{"formula": "fcc Pd", "case": "(111) slab, 11.2 Å film", "xc": "DFT-PBEsol", "surface formation energy [J m⁻²]": 1.67, "observed": "Pd (fcc, Fm-3m): mean surface energy 2.1 J/m²"}
{"formula": "monoclinic CoAuSb4", "sg": "P2/m", "case": "(110) slab, 6.3 Å film", "xc": "SevenNet-0 (machine-learned potential)", "surface formation energy [J m⁻²]": 0.29}
{"formula": "Nb2CN", "sg": "Imm2", "case": "(100) surface, 4.5 Å film", "xc": "PET-OMat-S (machine-learned potential)", "surface formation energy [J m⁻²]": 2.65}
{"formula": "B2 CoAl", "sg": "Pm-3m", "case": "(110) surface, 10.0 Å film", "xc": "DFT (LDA)", "surface formation energy [J m⁻²]": 2.54}
{"formula": "tetragonal ordered Zn0.5Cd0.5O", "sg": "P4/mmm", "case": "(110) slab, 6.8 Å film", "xc": "PET-OMAD-S (machine-learned potential)", "surface formation energy [J m⁻²]": 0.48}
{"formula": "CaMg2Sb2", "sg": "P-3m1", "case": "(0001) surface, 7.5 Å film", "xc": "DFT-PBEsol", "surface formation energy [J m⁻²]": 0.59}
{"formula": "hexagonal SrPtAs", "sg": "P6_3/mmc", "case": "(11-20) slab, 10.7 Å film", "xc": "DFT (LDA)", "remark": "doubtful: it includes the strain energy of another functional's geometry", "surface formation energy [J m⁻²]": 1.10}
{"formula": "Cr", "sg": "Im-3m", "case": "(110) surface, 6.0 Å film", "xc": "ADP (force field)", "surface formation energy [J m⁻²]": 2.19, "observed": "Cr (Im-3m): mean surface energy 2.3 J/m² (solid at melting point)"}
{"formula": "tetragonal Y2Sc2InN5", "sg": "I4/mmm", "case": "(110) slab, 9.5 Å film", "xc": "DFT-PBE", "surface formation energy [J m⁻²]": 0.85}
{"formula": "tetragonal ZrCuSiAs", "sg": "P4/nmm", "case": "(100) slab, 9.1 Å film", "xc": "DFT-PBE", "remark": "doubtful: it includes the strain energy of another functional's geometry", "surface formation energy [J m⁻²]": 1.58}
{"formula": "orthorhombic Cu2GeSe3", "sg": "Imm2", "case": "(010) surface, 11.9 Å film", "xc": "PET-MAD-S 1.6 (machine-learned potential)", "surface formation energy [J m⁻²]": 0.30}
{"formula": "monoclinic ordered In0.5Ga0.5N", "sg": "Cm", "case": "(010) slab, 6.8 Å film", "xc": "SevenNet-l3i5 (machine-learned potential)", "surface formation energy [J m⁻²]": 1.23}
{"formula": "rhombohedral ordered Ta0.5Nb0.5C", "sg": "R-3m", "case": "(11-20) slab, 7.9 Å film", "xc": "DFT-PBEsol", "surface formation energy [J m⁻²]": 3.58}
{"formula": "beta-Co", "case": "(111) slab, 14.0 Å film", "xc": "EAM (force field)", "surface formation energy [J m⁻²]": 2.33, "observed": "Co (Fm-3m): mean surface energy 2.282 J/m² (high temperature, near melting point)"}
{"formula": "Ni3Ga2Sb2", "sg": "C2/m", "case": "(001) surface, 15.4 Å film", "xc": "DFT (LDA)", "remark": "doubtful: it includes the strain energy of another functional's geometry", "surface formation energy [J m⁻²]": 0.78}
{"formula": "Ta2CrSi6", "sg": "C222", "case": "(001) surface, 12.9 Å film", "xc": "r2SCAN+rVV10", "remark": "doubtful: it includes the strain energy of another functional's geometry", "surface formation energy [J m⁻²]": 2.56}